Crystal, System, Theory, Remark, Mean hop length along the easiest endless path [Å]
excess chlorine atom in a-Ta50C25N25, mean over cells, r2SCAN on a learned potential's geometries, a learned potential made the glass, 1.2
excess sulfur atom in a-Ti35Si22N43, mean over cells, r2SCAN on a learned potential's geometries, a learned potential made the glass, 1.0